Within LDA, orthorhombic ZnIn$_{2}$S$_{4}$ (Aem2, #39) is found to have a computed band gap of 1.30 eV. Experiment gives ZnIn2S4 (phase not stated) a band gap of 2.4 eV.

hexagonal La$_{2}$O$_{3}$ (P6/mmm, #191) (+1% equibiaxial strain in (0001)) was studied in PBEsol, where its energy relative to the unstrained cell equals 2.121 meV/atom and its mean in-plane stress, positive in tension equals 1.676 GPa.

Within LDA, monoclinic NbSnS$_{2}$Se$_{2}$ (Cm, #8) (shear strain of +5.4% between the [010] and [100] directions) is found to have a density of states within about 0.2 eV of the Fermi level of 0.339 states/eV per atom, an energy relative to the unstrained cell of 5.152 meV/atom and a shear stress of 1.575 GPa.

Within HSE06@PBE, an ultrathin sheet of ordered W$_{0.5}$Mo$_{0.5}$O$_{3}$ (in-plane ε$_{xx}$ = ε$_{yy}$ = +3%) is found to have a computed smallest direct gap of 4.552 eV.

hexagonal ZnTe (P6$_{3}$mc, #186) (under uniaxial strain of +1.5% in the [11-20] direction) was studied in Stillinger-Weber (force field), where its energy relative to the unstrained cell equals 1.138 meV/atom and its uniaxial stress, positive in tension equals 0.891 GPa.

monoclinic BaPbHf$_{2}$O$_{6}$ (Cm, #8) was studied in mBJ (remark: doubtful), where its hole mass (harmonic mean over directions) equals 1.899 m_e.

Within LDA, Ti2Nb2CN3 (I4/mmm) is found to have a lattice constant a of 4.303 Å, a lattice constant c of 8.576 Å, a density of 7.018 g/cm³, a mean distance to the nearest neighbour of 2.133 Å, a shortest distance from Nb to its first shell of neighbours of 2.144 Å and a longest distance from Nb to its first shell of neighbours of 2.152 Å.

orthorhombic perovskite YScO$_{3}$ was studied in PBE, where its hole mass (harmonic mean over directions) equals 0.982 m_e.

Within optB86b-vdW, WVS4 (P-6m2) is found to have a computed band gap of 0.00 eV.

orthorhombic NiCdO$_{4}$ (Imma, #74) was studied in LDA (remark: without LO-TO splitting), where its highest zone-center phonon frequency equals 831 cm-1.

trigonal TaWNbP$_{3}$ (P3m1, #156) was studied in PBE, where its density of states within about 0.2 eV of the Fermi level equals 0.353 states/eV per atom.

Within PBE, orthorhombic Mn$_{6}$Pt$_{5}$Cu (Pmmm, #47) (-1.6% equibiaxial strain in (010)) is found to have a lattice constant a of 2.866 Å, a lattice constant b of 7.117 Å, a lattice constant c of 8.625 Å, a density of 12.92 g/cm³, a mean distance to the nearest neighbour of 2.687 Å and a shortest distance from Pt to its first shell of neighbours of 2.674 Å.